| formula | symmetry | system | functional | result |
|---|---|---|---|---|
| hexagonal intermetallic CdIn | P6_3/mmc | (10-10) surface | r2SCAN+rVV10 | vacuum work function 4.07 eV |
| alpha-SeSn | Pnma | carriers: electrons | a model fitted to full electron-phonon transport (PBEsol, on bands fitted to HSE06's, with spin-orbit coupling) | optimized power factor S²σ for electron doping (directional mean, model calibrated on full matrix elements) 11 μW/(cm K²) |